First-principles data

formula, space group, case, theory, remark, E_form [eV]
HfAuAg, No. 107, "V_Hf[0], 27-atom host supercell, chemical potentials taken from the elemental phases", rev-vdW-DF2, doubtful: it includes the strain energy of another functional's geometry, 1.1
V6WGe, No. 38, "v_V[0] (site 1 of 4), 32-atom host supercell, chemical potentials taken from the elemental phases", BEEF-vdW, doubtful: it includes the strain energy of another functional's geometry, 2.6
Hf2ZrInC, No. 123, "H_i[0], 30-atom host supercell, chemical potentials taken from the elemental phases", DFT-PBEsol, -, -0.2
Na3Ba3PBi2, No. 157, "P_i[0], 27-atom host supercell, chemical potentials taken from the elemental phases", r2SCAN+D3(BJ), -, 0.2
Ga5Al3N4P4, No. 160, "O_i[0], 48-atom host supercell, chemical potentials taken from the elemental phases", revTPSS, doubtful: it includes the strain energy of another functional's geometry, -2.1
VCu5Al2, Pmmm, "neutral Cu-on-V antisite, 32-atom cell, from the pure elements", DFT-r2SCAN, -, 0.1
NiAg2Cu5, Pmmm, "neutral C interstitial, 32-atom cell, from the pure elements", DFT-PBEsol, -, 1.4
Sr3ScTi2O9, No. 164, "V_Sr[0] (site 1 of 2), 30-atom host supercell, chemical potentials taken from the elemental phases", r2SCAN+SOC, doubtful: it includes the strain energy of another functional's geometry, 10.1
ScGa3Al2N6, No. 115, "Ga_Sc[0], 48-atom host supercell, chemical potentials taken from the elemental phases", DFT-r2SCAN, -, 2.1
ScHfZr2, No. 123, "Sc_Hf[0], 32-atom host supercell, chemical potentials taken from the elemental phases", vdW-DF-cx, doubtful: it includes the strain energy of another functional's geometry, -0.2
Nb3Ru, No. 225, "C_i[0], 32-atom host supercell, chemical potentials taken from the elemental phases", DFT-HSE06, doubtful: it includes the strain energy of another functional's geometry, 0.3
ZnAl2SnO6, No. 146, "V_O[0] (site 1 of 2), 40-atom host supercell, chemical potentials taken from the elemental phases", PBEsol+D3(BJ), doubtful: it includes the strain energy of another functional's geometry, 5.5